Relaxed structures from a DFT study of an ordered monolayer of the alcohol C18H38O (R-OH → RO* + H*, R = octadecyl, H* on a surface anion) on bare wurtzite ZnO(10-10)

They can include metastable forms, forms that only their symmetry keeps from distorting, and reference structures, such as a clean host or a free molecule. Many lattices were held, and may come from another functional. Learned potentials proposed many of the starting structures, and made any amorphous part.

A slab (36 C, 76 H, 26 O and 24 Zn atoms), relaxed in rev-vdW-DF2 with the first 24 atoms held:
162
Lattice="-6.4513 5.1962 0 -3.2257 -5.1962 0 0 0 54" pbc="T T F"
O -4.84 -3.225 1
O -8.066 1.972 1
O -4.84 1.972 1
Zn -8.07 0.163 1.344
Zn -4.844 0.163 1.344
Zn -1.618 0.163 1.344
Zn -3.227 -2.618 1.815
Zn -6.453 2.578 1.815
Zn -3.227 2.578 1.815
O -6.457 -0.655 1.964
O -3.231 -0.655 1.964
O -6.457 4.541 1.964
O -3.223 -3.256 3.765
O -6.449 1.941 3.765
O -3.223 1.941 3.765
Zn -6.452 -0.017 3.878
Zn -3.227 -0.017 3.878
Zn -6.452 5.179 3.878
Zn -4.836 -2.64 4.675
Zn -8.061 2.556 4.675
Zn -4.836 2.556 4.675
O -8.065 -0.666 4.758
O -4.839 -0.666 4.758
O -1.613 -0.666 4.758
O -4.835 -3.253 6.581
O -8.069 1.919 6.582
O -4.831 1.953 6.61
Zn -8.053 -0.069 6.665
Zn -4.848 -0.036 6.66
Zn -1.609 -0.035 6.652
Zn -3.225 -2.63 7.542
O -6.444 -0.652 7.647
O -3.22 -0.65 7.598
Zn -6.475 2.514 7.561
Zn -3.195 2.558 7.57
O -6.458 4.503 7.595
O -3.217 -3.24 9.418
Zn -3.329 -0.089 9.508
Zn -9.582 -0.01 9.456
O -6.479 1.917 9.51
O -3.199 1.892 9.476
Zn -6.409 -0.094 9.627
Zn -4.818 2.701 10.107
Zn -1.643 -2.636 10.414
O -1.585 -0.65 10.395
Zn -4.807 -2.643 10.498
O -8.076 -0.661 10.475
O -4.824 -0.726 10.517
H -1.546 -0.069 11.236
O -4.599 -3.867 12.083
O -2.087 -3.19 12.288
H -6.752 0.927 12.341
H -3.047 -3.575 12.357
H -3.215 2.151 12.645
H -3.344 -0.371 12.855
H -8.494 -0.625 13.046
C -7.531 1.281 13.042
C -2.382 1.555 13.083
C -2.979 0.277 13.675
H -7.071 2.002 13.742
C -8.117 0.104 13.788
H -5.179 -3.02 13.896
H -1.202 -0.913 14.046
H -6.212 -0.88 14.122
H -3.882 0.582 14.242
H -8.979 0.448 14.386
H -3.12 -2.378 14.648
C -2.052 -0.497 14.616
C -7.089 -0.551 14.711
H -4.781 2.689 14.745
C -2.763 -1.624 15.374
H -6.716 0.197 15.437
H -1.62 0.21 15.352
C -4.463 3.463 15.471
H -3.67 -1.219 15.863
H -5.823 -2.7 16.016
H -7.417 2.503 15.955
H -5.388 3.797 15.979
C -1.885 -2.302 16.431
H -2.925 -4.203 16.457
H -4.502 0.908 16.504
C -3.529 2.838 16.505
C -2.58 -3.441 17.183
H -6.448 -1.585 17.238
H -1.545 -1.541 17.162
C -4.179 1.669 17.242
H -3.496 -3.056 17.672
H -7.212 0.725 17.744
H -5.105 2.02 17.737
H -2.343 0.659 17.785
H -4.247 -0.92 18.244
C -8.142 1.079 18.23
H -5.895 4.345 18.191
C -3.272 1.009 18.277
C -8.816 -0.096 18.942
C -3.941 -0.163 18.993
H -7.825 1.829 18.98
H -2.955 1.764 19.024
H -3.302 -4.944 19.418
H -6.989 -1.103 19.526
H -4.878 0.188 19.468
H -2.115 -1.167 19.577
H -5.66 2.49 19.942
H -4.018 -2.76 19.993
C -7.931 -0.763 19.998
C -3.057 -0.824 20.048
C -3.733 -2.001 20.748
C -5.377 3.25 20.698
H -2.761 -0.069 20.803
H -7.636 -0.011 20.755
H -4.682 -1.659 21.206
H -6.326 3.587 21.157
H -3.55 2.261 21.312
H -1.909 -2.99 21.364
H -3.8 -4.604 21.747
H -5.445 0.646 21.699
C -2.862 -2.656 21.819
C -4.503 2.594 21.769
C -3.537 -3.842 22.507
C -5.173 1.405 22.459
H -4.227 3.35 22.529
H -2.587 -1.899 22.58
H -4.496 -3.51 22.949
H -6.129 1.736 22.91
H -3.349 0.422 23.087
H -8.167 0.379 23.152
H -5.237 -1.201 23.459
C -4.306 0.751 23.536
H -6.831 3.952 23.515
C -9.128 0.708 23.592
C -4.98 -0.439 24.221
H -4.039 1.509 24.299
C -6.578 4.716 24.276
H -2.417 -3.726 24.353
H -1.092 -0.152 24.708
H -5.942 -0.111 24.658
H -3.158 -1.407 24.875
H -4.757 3.751 24.937
H -5.037 -3.043 25.234
C -4.122 -1.082 25.311
H -6.654 2.123 25.286
C -5.724 4.075 25.37
C -4.796 -2.273 25.993
C -6.396 2.882 26.05
H -8.7 -0.359 26.133
H -3.869 -0.321 26.075
H -5.765 -1.952 26.42
H -7.357 3.208 26.492
H -2.979 -3.23 26.668
H -4.579 1.904 26.69
H -1.644 0.315 27.044
C -3.945 -2.905 27.096
H -6.48 0.267 27.074
C -5.536 2.233 27.135
C -6.223 1.046 27.811
C -1.402 1.104 27.775
H -3.699 -2.134 27.85
H -5.273 2.994 27.894
H -7.159 1.357 28.305
H -2.347 1.411 28.255
H -3.989 -4.542 28.552
H -5.578 0.583 28.575

A slab (36 C, 76 H, 26 O and 24 Zn atoms), relaxed in rev-vdW-DF2 with the first 24 atoms held:
162
Lattice="9.677 0 0 0 5.1962 0 0 0 54" pbc="T T F"
O 1.611 1.972 1
O 4.837 1.972 1
O 8.062 1.972 1
Zn 1.607 0.163 1.344
Zn 4.833 0.163 1.344
Zn 8.059 0.163 1.344
Zn 3.224 2.578 1.815
Zn 6.45 2.578 1.815
Zn 9.676 2.578 1.815
O 3.22 4.541 1.964
O 6.446 4.541 1.964
O 9.671 4.541 1.964
O 0.003 1.941 3.765
O 3.228 1.941 3.765
O 6.454 1.941 3.765
Zn -0.001 5.179 3.878
Zn 3.225 5.179 3.878
Zn 6.45 5.179 3.878
Zn 1.616 2.556 4.675
Zn 4.841 2.556 4.675
Zn 8.067 2.556 4.675
O 1.612 4.53 4.758
O 4.838 4.53 4.758
O 8.064 4.53 4.758
O 1.632 1.932 6.587
O 4.827 1.934 6.581
O 8.06 1.94 6.594
Zn 1.612 5.144 6.659
Zn 4.842 5.149 6.655
Zn 8.067 5.148 6.664
Zn 0.021 2.538 7.54
Zn 6.426 2.544 7.546
Zn 3.234 2.529 7.596
O 0.004 4.526 7.619
O 3.232 4.522 7.609
O 6.448 4.533 7.622
O 0.013 1.914 9.445
O 6.407 1.93 9.449
O 3.236 1.923 9.482
Zn 3.187 5.132 9.489
Zn 6.502 5.15 9.53
Zn 9.663 5.12 9.552
Zn 8.051 2.69 10.099
Zn 1.625 2.589 10.446
O 1.619 4.507 10.485
O 4.832 4.475 10.47
O 8.064 4.528 10.493
Zn 4.809 2.494 10.579
H 4.875 5.13 11.297
H 1.604 0.351 11.504
O 4.921 1.247 12.035
O 1.573 1.299 11.979
H 6.688 2.085 12.81
H 6.931 4.835 12.946
H 9.621 0.467 12.978
H 0.054 2.251 13.025
C 0.646 1.318 13.086
C 5.809 1.469 13.12
C 6.318 0.158 13.708
H 2.732 4.84 13.792
H 5.29 2.054 13.913
H 5.448 4.705 13.927
C 1.413 1.259 14.394
H 2.159 2.074 14.383
C 2.112 5.122 14.665
H 7.935 1.119 14.784
H 8.418 3.847 14.791
H 1.349 4.328 14.79
C 7.133 0.382 14.983
H 0.713 1.478 15.221
H 4.168 3.415 15.59
C 7.752 4.303 15.553
H 3.811 0.727 15.729
H 6.953 3.558 15.74
H 6.485 0.846 15.753
C 2.988 0.011 15.917
C 3.57 3.88 16.399
H 0.104 2.786 16.64
H 2.747 3.172 16.616
H 9.342 0.082 16.655
H 2.391 0.452 16.742
C 8.541 4.538 16.842
H 5.627 2.251 17.419
C 9.156 3.264 17.417
H 5.268 4.747 17.425
H 8.353 2.538 17.65
C 4.438 4.048 17.648
H 7.875 5 17.597
C 5.011 2.743 18.199
H 1.545 1.719 18.412
H 4.185 2.04 18.421
H 1.143 4.215 18.424
H 3.836 4.54 18.438
C 0.336 3.494 18.661
H 7.072 1.174 19.239
C 0.949 2.206 19.21
H 6.674 3.667 19.235
H 9.4 3.975 19.45
H 0.14 1.491 19.459
C 5.858 2.952 19.455
C 6.455 1.663 20.018
H 3.035 0.636 20.195
H 5.641 0.949 20.249
H 2.649 3.127 20.186
H 5.236 3.437 20.234
C 1.833 2.42 20.437
H 8.527 0.115 21.041
C 2.433 1.126 20.986
H 8.118 2.607 21.034
H 1.617 0.416 21.226
H 1.24 2.914 21.233
C 7.308 1.887 21.267
C 7.916 0.602 21.827
H 4.117 2.05 21.985
H 6.69 2.372 22.049
H 4.516 4.756 21.999
H 7.107 5.081 22.065
C 3.303 1.339 22.224
C 3.902 0.048 22.782
H 9.592 1.542 22.827
H 0.322 4.249 22.835
H 2.697 1.829 23.013
H 3.088 4.531 23.016
C 8.781 0.826 23.067
C 9.388 4.734 23.622
H 5.572 0.984 23.795
H 5.98 3.692 23.824
H 8.172 1.313 23.854
H 8.577 4.018 23.858
C 4.758 0.27 24.029
H 1.387 0.468 24.632
H 1.794 3.181 24.635
C 5.357 4.181 24.599
H 4.142 0.761 24.809
H 4.543 3.465 24.828
C 0.573 4.951 24.866
C 1.171 3.658 25.418
H 7.43 2.641 25.639
H 0.356 2.94 25.632
H 7.013 5.129 25.623
H 9.639 0.242 25.652
C 6.203 4.41 25.853
H 3.248 2.103 26.412
C 6.811 3.127 26.42
H 2.827 4.581 26.466
H 5.581 4.897 26.63
H 6.002 2.407 26.654
C 2.016 3.856 26.677
C 2.623 2.556 27.205
H 1.813 1.831 27.403
H 8.472 4.071 27.43
H 8.902 1.569 27.465
H 1.394 4.319 27.469
C 7.665 3.354 27.668
C 8.267 2.063 28.22
H 4.287 3.461 28.288
H 7.049 3.839 28.448
H 7.478 1.347 28.503
C 3.462 2.752 28.467
H 3.904 1.803 28.812
H 8.889 2.249 29.11
H 2.849 3.155 29.29

A slab (36 C, 76 H, 26 O and 24 Zn atoms), relaxed in rev-vdW-DF2 with the first 24 atoms held:
162
Lattice="9.677 0 0 0 5.1962 0 0 0 54" pbc="T T F"
O 1.611 1.972 1
O 4.837 1.972 1
O 8.062 1.972 1
Zn 1.607 0.163 1.344
Zn 4.833 0.163 1.344
Zn 8.059 0.163 1.344
Zn 3.224 2.578 1.815
Zn 6.45 2.578 1.815
Zn 9.676 2.578 1.815
O 3.22 4.541 1.964
O 6.446 4.541 1.964
O 9.671 4.541 1.964
O 0.003 1.941 3.765
O 3.228 1.941 3.765
O 6.454 1.941 3.765
Zn -0.001 5.179 3.878
Zn 3.225 5.179 3.878
Zn 6.45 5.179 3.878
Zn 1.616 2.556 4.675
Zn 4.841 2.556 4.675
Zn 8.067 2.556 4.675
O 1.612 4.53 4.758
O 4.838 4.53 4.758
O 8.064 4.53 4.758
O 1.666 1.938 6.568
O 4.868 1.949 6.635
O 8.003 1.928 6.57
Zn 1.62 5.159 6.647
Zn 8.027 5.144 6.657
Zn 4.87 5.157 6.657
Zn 9.666 2.538 7.428
O 0 4.512 7.546
Zn 3.244 2.537 7.594
O 3.236 4.531 7.618
Zn 6.472 2.526 7.695
O 6.439 4.528 7.677
O 0.001 1.855 9.235
Zn 9.529 5.109 9.44
O 3.221 1.952 9.531
Zn 3.271 5.167 9.458
O 6.529 1.93 9.618
Zn 6.557 5.125 9.595
Zn 1.521 2.4 10.378
O 1.611 4.471 10.377
Zn 8.277 2.532 10.508
O 4.825 4.496 10.514
O 8.093 4.451 10.519
Zn 4.867 2.499 10.594
H 1.5 4.794 11.298
H 4.805 5.157 11.333
O 0.218 2.038 11.797
O 4.694 1.284 12.092
H 2.131 0.588 12.813
H 6.708 4.868 12.939
H 6.4 2.131 12.988
C 5.542 1.461 13.225
C 0.534 1.982 13.185
H 0.611 5.036 13.426
C 1.296 0.703 13.538
H 1.145 2.86 13.479
C 6.087 0.132 13.733
H 9.275 2.03 13.774
H 5.237 4.644 13.922
H 4.972 1.964 14.038
H 3.074 4.124 14.559
H 8.057 3.677 14.732
H 7.76 0.984 14.809
C 1.925 0.726 14.937
H 2.738 1.475 14.941
C 6.918 0.293 15.005
C 2.481 4.567 15.385
C 7.469 4.167 15.533
H 1.641 3.868 15.565
H 1.184 1.077 15.681
H 6.307 0.778 15.793
H 6.629 3.48 15.756
H 4.392 2.777 16.317
H 4.221 0.111 16.433
H 9.392 2.457 16.524
H 9.204 4.979 16.539
C 3.354 4.651 16.639
C 8.342 4.326 16.776
C 3.853 3.293 17.138
C 8.848 2.994 17.325
H 2.986 2.648 17.38
H 2.788 5.15 17.45
H 7.985 2.35 17.583
H 7.771 4.857 17.564
H 5.777 1.492 18.062
H 5.65 4.016 18.107
H 1.098 1.248 18.276
H 0.954 3.77 18.278
C 4.773 3.389 18.357
C 0.083 3.138 18.542
C 5.251 2.031 18.876
H 4.375 1.404 19.131
C 0.573 1.796 19.083
H 4.246 3.924 19.172
H 9.225 3.685 19.343
H 9.379 1.167 19.351
H 7.172 0.23 19.811
H 7.054 2.754 19.836
H 2.503 0.026 20.023
H 2.375 2.547 20.02
C 6.174 2.132 20.093
C 1.5 1.925 20.29
C 6.647 0.777 20.62
C 1.979 0.578 20.829
H 5.768 0.154 20.878
H 5.651 2.677 20.904
H 0.978 2.478 21.096
H 1.102 5.151 21.095
H 8.447 1.506 21.58
H 8.569 4.178 21.56
C 7.568 0.883 21.837
H 3.779 1.322 21.774
H 3.903 3.997 21.779
C 2.902 0.701 22.041
C 8.043 4.726 22.368
H 7.043 1.429 22.647
H 7.164 4.103 22.627
C 3.377 4.55 22.583
H 2.377 1.255 22.845
H 2.498 3.929 22.846
H 0.164 0.266 23.327
H 0.293 2.94 23.314
H 5.173 0.1 23.533
H 5.301 2.776 23.547
C 8.963 4.838 23.584
C 4.295 4.676 23.798
C 9.44 3.487 24.119
C 4.769 3.331 24.346
H 8.436 0.188 24.392
H 8.563 2.862 24.377
H 3.767 0.036 24.597
H 3.891 2.709 24.607
H 1.71 1.718 25.088
H 1.556 4.231 25.082
H 6.692 1.564 25.319
C 0.678 3.606 25.338
H 6.557 4.088 25.301
C 5.682 3.463 25.565
C 1.153 2.258 25.88
H 0.275 1.626 26.113
C 6.162 2.122 26.118
H 0.147 4.154 26.141
H 5.287 1.499 26.387
H 5.149 4.016 26.363
H 3.06 0.465 26.901
H 2.913 3.006 26.891
H 8.089 0.336 27.104
C 2.033 2.378 27.125
H 7.956 2.876 27.059
C 7.081 2.257 27.333
C 2.493 1.024 27.664
C 7.552 0.91 27.878
H 1.475 2.92 27.912
H 1.632 0.399 27.953
H 6.552 2.816 28.127
H 6.699 0.294 28.207
H 3.141 1.135 28.548
H 8.232 1.032 28.737

A slab (18 C, 38 H, 17 O and 16 Zn atoms), relaxed in rev-vdW-DF2 with the first 16 atoms held:
89
Lattice="6.4513 0 0 0 5.1962 0 0 0 54" pbc="T T F"
O 1.611 1.972 1
O 4.837 1.972 1
Zn 1.607 0.163 1.344
Zn 4.833 0.163 1.344
Zn 3.224 2.578 1.815
Zn 6.45 2.578 1.815
O 3.22 4.541 1.964
O 6.446 4.541 1.964
O 0.003 1.941 3.765
O 3.228 1.941 3.765
Zn 3.225 5.179 3.878
Zn 6.45 5.179 3.878
Zn 1.616 2.556 4.675
Zn 4.841 2.556 4.675
O 1.612 4.53 4.758
O 4.838 4.53 4.758
O 1.608 1.944 6.607
O 4.844 1.933 6.58
Zn 4.846 5.148 6.654
Zn 1.615 5.152 6.662
Zn 3.248 2.539 7.558
Zn 6.429 2.543 7.572
O 3.238 4.528 7.605
O 6.449 4.531 7.619
O 3.269 1.926 9.459
O 6.403 1.929 9.49
Zn 0.043 5.141 9.529
Zn 3.215 5.138 9.51
Zn 1.616 2.677 10.106
O 1.63 4.529 10.437
O 4.855 4.484 10.491
Zn 4.842 2.515 10.629
H 4.847 0.013 11.318
O 4.761 1.204 12.063
H 2.765 0.578 12.253
H 2.854 3.125 12.274
C 3.539 1.14 12.819
C 3 2.511 13.191
H 0.915 1.908 13.356
H 0.915 4.402 13.437
H 3.738 0.561 13.742
H 3.756 3.055 13.788
C 1.678 2.442 13.958
C 1.147 3.82 14.351
H 5.565 3.199 14.715
H 5.642 0.536 14.764
H 1.821 1.831 14.87
H 1.944 4.382 14.876
C 6.364 3.752 15.245
C 5.847 5.125 15.667
H 3.802 4.505 16.01
H 3.843 1.83 16.053
H 0.142 3.151 16.147
H 0.194 0.469 16.213
C 4.599 5.059 16.545
C 4.069 1.234 16.958
H 2.035 0.596 17.319
H 2.062 3.123 17.34
H 4.866 1.792 17.488
H 4.815 4.46 17.451
C 2.829 1.163 17.844
C 2.292 2.533 18.249
H 0.257 1.896 18.61
H 0.287 4.424 18.647
H 3.058 0.574 18.754
H 3.085 3.098 18.776
C 1.052 2.459 19.137
C 0.516 3.828 19.552
H 4.93 3.194 19.903
H 4.941 0.515 19.984
H 1.284 1.865 20.043
H 1.31 4.387 20.083
C 5.727 3.746 20.439
C 5.194 5.109 20.878
H 5.956 3.138 21.335
H 3.175 4.449 21.27
H 5.996 0.472 21.396
H 3.205 1.787 21.356
C 3.975 5.009 21.793
C 3.429 1.166 22.245
H 1.402 0.488 22.551
H 1.388 3.036 22.658
H 4.234 4.401 22.681
H 4.214 1.712 22.803
C 2.173 1.052 23.111
C 1.61 2.407 23.536
H 2.398 0.443 24.005
H 0.68 2.299 24.117
H 2.333 2.959 24.158

A slab (18 C, 38 H, 17 O and 16 Zn atoms), relaxed in rev-vdW-DF2 with the first 16 atoms held:
89
Lattice="6.4513 0 0 0 5.1962 0 0 0 54" pbc="T T F"
O 1.611 1.972 1
O 4.837 1.972 1
Zn 1.607 0.163 1.344
Zn 4.833 0.163 1.344
Zn 3.224 2.578 1.815
Zn 6.45 2.578 1.815
O 3.22 4.541 1.964
O 6.446 4.541 1.964
O 0.003 1.941 3.765
O 3.228 1.941 3.765
Zn 3.225 5.179 3.878
Zn 6.45 5.179 3.878
Zn 1.616 2.556 4.675
Zn 4.841 2.556 4.675
O 1.612 4.53 4.758
O 4.838 4.53 4.758
O 1.613 1.935 6.58
O 4.853 1.945 6.602
Zn 1.611 5.15 6.657
Zn 4.846 5.154 6.658
Zn 3.215 2.546 7.548
Zn 0.026 2.543 7.576
O 0.006 4.532 7.624
O 3.225 4.534 7.603
O 3.203 1.932 9.443
O 0.05 1.928 9.491
Zn 3.274 5.148 9.507
Zn 6.402 5.14 9.533
Zn 4.844 2.677 10.156
O 1.618 4.472 10.457
O 4.83 4.535 10.475
Zn 1.636 2.507 10.592
H 1.631 5.165 11.276
O 1.665 1.2 12.019
H 4.451 1.55 12.129
H 3.559 3.039 12.642
C 3.836 2.007 12.941
C 2.571 1.171 13.115
H 2.867 0.118 13.3
H 0.101 2.681 13.378
H 5.521 4.017 13.922
H 2.05 1.519 14.03
C 4.664 2.048 14.225
C 5.861 2.995 14.184
H 5.018 1.027 14.461
H 2.023 3.746 14.727
H 4.001 2.343 15.062
H 0.972 5.011 15.365
C 0.149 3.02 15.522
C 1.331 3.981 15.559
H 0.501 1.996 15.762
H 3.964 4.688 16.067
H 5.889 3.284 16.329
H 2.921 0.747 16.74
C 2.101 3.947 16.878
C 3.284 4.91 16.913
H 2.463 2.916 17.064
H 5.933 0.407 17.401
H 1.412 4.175 17.714
H 4.895 1.662 18.082
C 4.073 4.861 18.22
C 5.257 0.628 18.251
H 4.437 3.829 18.391
H 1.463 1.309 18.74
H 3.396 5.083 19.068
H 0.428 2.566 19.421
C 6.049 0.574 19.556
C 0.786 1.531 19.589
H 6.407 4.735 19.725
H 3.448 2.206 20.101
H 5.373 0.797 20.405
H 2.403 3.465 20.761
C 1.574 1.473 20.897
C 2.761 2.432 20.94
H 1.933 0.438 21.063
H 5.422 3.093 21.48
H 0.895 1.692 21.743
H 4.361 4.372 22.073
C 3.532 2.385 22.259
C 4.718 3.347 22.296
H 3.888 1.352 22.441
H 0.931 4.041 22.842
H 2.844 2.619 23.094
H 6.334 0.149 23.433
C 5.466 3.355 23.629
C 0.208 4.31 23.63
H 5.808 2.33 23.863
H 4.764 3.632 24.437
H 0.74 4.303 24.594

A slab (18 C, 38 H, 17 O and 16 Zn atoms), relaxed in rev-vdW-DF2 with the first 16 atoms held:
89
Lattice="6.4513 0 0 0 5.1962 0 0 0 54" pbc="T T F"
O 1.611 1.972 1
O 4.837 1.972 1
Zn 1.607 0.163 1.344
Zn 4.833 0.163 1.344
Zn 3.224 2.578 1.815
Zn 6.45 2.578 1.815
O 3.22 4.541 1.964
O 6.446 4.541 1.964
O 0.003 1.941 3.765
O 3.228 1.941 3.765
Zn 3.225 5.179 3.878
Zn 6.45 5.179 3.878
Zn 1.616 2.556 4.675
Zn 4.841 2.556 4.675
O 1.612 4.53 4.758
O 4.838 4.53 4.758
O 1.607 1.942 6.602
O 4.845 1.932 6.58
Zn 4.846 5.147 6.657
Zn 1.613 5.152 6.659
Zn 3.244 2.54 7.552
Zn 6.433 2.539 7.574
O 0 4.528 7.624
O 3.234 4.529 7.606
O 3.262 1.924 9.449
O 6.416 1.921 9.487
Zn 0.063 5.134 9.533
Zn 3.19 5.14 9.509
Zn 1.619 2.67 10.155
O 1.633 4.526 10.479
O 4.847 4.463 10.459
Zn 4.834 2.498 10.593
H 4.837 5.15 11.28
O 4.817 1.194 12.021
H 2.022 1.5 12.191
H 2.912 3.022 12.598
C 2.656 2.004 12.958
C 3.941 1.199 13.138
H 3.676 0.149 13.386
H 6.365 2.627 13.511
H 0.961 4.023 13.814
H 4.475 1.605 14.023
C 0.661 3.035 14.218
C 1.878 2.115 14.268
H 1.566 1.105 14.6
H 4.487 3.782 15.046
H 2.568 2.489 15.05
H 5.619 5.132 15.174
C 0.051 3.216 15.609
C 5.323 4.18 15.654
H 6.197 2.229 16.013
H 0.839 3.587 16.295
H 3.892 1.135 16.533
H 2.773 4.966 16.628
C 3.65 0.231 17.126
C 4.836 4.467 17.075
H 4.572 3.518 17.582
H 5.674 4.897 17.659
H 2.295 2.482 17.91
H 1.187 1.131 18.174
C 3.271 0.66 18.543
C 2.089 1.627 18.585
H 4.149 1.14 19.019
H 3.044 4.963 19.159
H 0.783 3.948 19.302
H 6.144 2.612 19.688
C 1.791 2.16 19.985
C 0.611 3.129 20.029
H 2.695 2.669 20.376
H 5.789 0.3 20.724
H 1.602 1.313 20.673
H 4.721 4.16 21.166
C 0.377 3.729 21.415
C 5.645 4.692 21.472
H 1.294 4.259 21.74
H 0.224 2.914 22.149
H 4.38 1.874 22.153
H 3.327 0.532 22.612
C 5.437 0.12 22.851
C 4.247 1.075 22.909
H 6.358 0.661 23.148
H 2.948 3.467 23.58
H 5.303 4.514 23.602
H 1.902 2.123 24.084
C 4.035 1.71 24.284
C 2.836 2.658 24.322
H 4.952 2.255 24.576
H 3.903 0.91 25.036
H 2.713 3.124 25.312
